Simulation summary

[HSE12s] VTaO4 (space group C2/m, monoclinic), neutral vacancy on the Ta sublattice (v_Ta), supercell of 36 atoms: calculated E_gap (HOMO-LUMO) = 1.714 eV, total magnetization of the cell = 7 Bohr magnetons, maximum spin magnetic moment on a single atom = 1.592 Bohr magnetons
[r²SCAN+rVV10] MnIr2Ni6 (space group P-1, triclinic) (remark: not the ground state): electronic DOS in a window of about ±0.2 eV centered on the Fermi energy = 0.983 states/eV per atom, spin polarization ratio near the Fermi energy = -40.46 %, maximum spin magnetic moment on a single atom = 3.528 Bohr magnetons
[r²SCAN] TaNb2Si2 (space group P4/mbm, tetragonal), (101) surface, 12.3 Å thick film: electronic DOS in a window of about ±0.2 eV centered on the Fermi energy = 0.553 states/eV per atom
[r²SCAN] Cu6InSi (space group Pmm2, orthorhombic), neutral vacancy on the Cu sublattice (VCu) (site 1 of 4), supercell of 32 atoms: average nearest-neighbor outward relaxation at the defect site = -0.019 Å, greatest distance moved by any host atom = 0.077 Å
[MACE-MPA-0+D3(BJ) (machine-learned potential)] Sn2PtS2Se4 (space group Cm, monoclinic): volume = 23.0 A^3/atom
[optB88-vdW] TaNi2Al2Ge (space group I4/mmm, tetragonal): electronic DOS in a window of about ±0.4 eV centered on the Fermi energy = 0.322 states/eV per atom
[GGA-PBEsol] Cs2AgBiBr6 (space group Fm-3m): formation energy per atom = -1.26 eV atom⁻¹
[PET-OMat-S (machine-learned potential)] Mg2Au2Ag (space group P4/mbm), neutral Mg-on-Ag antisite, 30-atom cell, from the pure elements: energy of formation = -0.61 eV